Simulation summary

amorphous InGaZnO4, Ga atom (bonded to 5 O; 3.49 Å from the defect) at interstitial H (charge -1; as H on metal; nearest metals Zn at 1.7 Å, Zn at 1.8 Å, Ga at 3.0 Å, Ga at 3.0 Å and Zn at 3.2 Å) by r2SCAN (remark: not checked against measurements; a learned potential made the glass; usually not the lowest form at this charge; without the cell's charged background, about 0.2 eV higher per unit of positive charge; with the core hole its sign may differ) => initial-state Ga 1s binding-energy shift (relative to its element's mean in the defect-free film) 0.11 eV, initial-state Ga 1s binding-energy shift (relative to the same atom without the defect) -0.02 eV
gaseous Mo(CO)3⁻, doublet, anion of: tricarbonylmolybdenum by ωB97X-D3(BJ) => Hirshfeld charge on the Mo atom -0.11 e, Hirshfeld charge on each carbonyl ligand -0.30 e, Hirshfeld spin population on the Mo atom 0.94, Hirshfeld spin population on each carbonyl ligand 0.02
SiMe3(NMe2) adsorbed on bare β-Mo2N(001), not dissociated, surface concentration 0.69E14 cm-2 by rev-vdW-DF2 (remark: the same calculation in r2SCAN+rVV10 missed its lab check; the surface is metastable, as it has a lower form) => adsorption energy (negative if bound) -1.37 eV
amorphous InGaZnO4 with an amorphous Al2O3 overlayer, O atom (bonded to 2 Al at 1.70 to 1.75 Å and 1 In at 2.15 Å; 0.5 Å into the amorphous InGaZnO4 from the interface) in a stack by HSE06 (remark: one small model of the interface) => intrinsic-atomic-orbital (IAO) charge of O (ground state) -0.90 e
H atom elimination from AsH(OH) upon gas-phase electron capture to leave the As(OH)⁻ anion by ωB97M-V//ωB97X-D3(BJ) (remark: not checked against measurements) => thermochemical threshold energy at 0 K 2.01 eV
dissociation of SiBr3* into SiBr2* and Br* on the Si-terminated TiSi(210) surface (lattice parameters b < c < a) by rev-vdW-DF2 (remark: not checked against measurements) => reaction energy (each species adsorbed separately) -0.23 eV
zinc blende Ge0.5Si0.5, point defect Br_{Ge} by DD-RSH-CAM (remark: a lower state may be missing; a charge may not be stable) => zero phonon line (hole capture at charge 0) 0.69 eV, relaxation energy (hole capture at charge 0) 0.21 eV, mean phonon energy (hole capture at charge 0) 20 meV, lower bound on the Huang Rhys factor (hole capture at charge 0) 10.6, classical barrier to nonradiative capture (hole capture at charge 0) 0.28 eV, emission peak if radiative (hole capture at charge 0) 0.49 eV
a-SiO2 with chemisorbed Mo(NMe2)3 (OH: 4.1 nm⁻², bound through O, formed from Mo(NMe2)4 + O-H* with HNMe2 released), reaction Mo(NMe2)3* + H2 → MoH(NMe2)2* + HNMe2, 1.45 nm² supercell, gas pressure 10 Pa by transition-state theory on r2SCAN+rVV10 (remark: not checked against measurements; a structure isn't fully relaxed; one patch of a glass that a learned potential made; the adsorbed molecule has a nearly broken bond; the slab has a lower form) => log10 of the net rate per site in s⁻¹, ignoring competing reactions (150 °C) -7.8, log10 of the net rate per site in s⁻¹, ignoring competing reactions (250 °C) -5.7, log10 of the net rate per site in s⁻¹, ignoring competing reactions (350 °C) -4.3, log10 of the net rate per site in s⁻¹, ignoring competing reactions (450 °C) -3.3
monoclinic hafnium oxide, point defect Li_{i}, charge +1, atom: O with 1 Li at 1.81 Å and 3 Hf at 2.11 to 2.16 Å, 1.8 Å from the defect by HSE06 ΔSCF on r2SCAN geometries (remark: such values missed their lab check) => core-level O 1s binding-energy shift (relative to the same site in the perfect crystal) 0.47 eV, core-level O 1s binding-energy shift (relative to the mean over O's sites in the perfect crystal) 0.21 eV
amorphous In-Zn oxide (In:Zn = 1:5), defect-free, quenched sample 2 by LAK ΔSCF on r2SCAN geometries (remark: such values missed their lab check; a learned potential made the glass) => change in the mean binding-energy difference O 1s less In 3d (relative to crystalline In2O3) -0.11 eV, change in the mean binding-energy difference O 1s less Zn 2p (relative to crystalline ZnO) -0.49 eV
an isolated pair of neutral Co and Ge atoms, lowest electronic state found, classical scattering by the repulsive part of the potential, by centre-of-mass energy by scalar-relativistic PBE0 (remark: not checked against measurements) => momentum-transfer cross section (at 100 eV) 3.57 Å², momentum-transfer cross section (at 300 eV) 2.25 Å², momentum-transfer cross section (at 1000 eV) 1.19 Å², momentum-transfer cross section (at 3000 eV) 0.604 Å²
MoOCl3(ads) → MoCl3(ads) + O(ads) on Si-terminated tetragonal MoSi2(112) by harmonic transition-state theory on RPBE//rev-vdW-DF2 (remark: the saddle has no imaginary mode on a rigid slab; it probably has a faster way to split) => log10 of the forward rate constant in s⁻¹ (200 °C) 8.0, log10 of the forward rate constant in s⁻¹ (300 °C) 8.8, log10 of the forward rate constant in s⁻¹ (400 °C) 9.4, log10 of the backward rate constant in s⁻¹ (300 °C, per site at unit coverages) -2.4, log10 of the reaction probability per collision from the gas (300 °C) 0.0